Simulation summary

r2SCAN+rVV10 with PBEsol's Born charges and ε∞ predicts that rutile TiO2 with 2 In for Ti and 2 interstitial H in 8 formula units (lowest arrangement found, stress-free, space group Pm, the ideal rutile cell's axes a ≤ b, single domain at 0 K and fixed strain) (remark: this method missed its lab check; another form of the cell is lower in this method; the cell is polar, so this may be a frozen ferroelectric's response; undoped rutile TiO2 comes out much too soft) has a smallest principal value of the zero-frequency dielectric tensor of 23.8, a middle principal value of the diagonalised static permittivity tensor of 49.6 and a static dielectric constant εs (largest principal component) of 120.